First-principles data

- Os (P63/mmc), Y on Os's site at the I2 stacking fault on (0001): r²SCAN Bader charge of Y (on the site nearest the fault plane) 1.56 e, distance from Y to its nearest atom (on the site nearest the fault plane) 2.82 Å, Bader charge of Y (far from the fault) 1.51 e, distance from Y to its nearest atom (far from the fault) 2.773 Å, relaxation volume (far from the fault) 8.8 Å³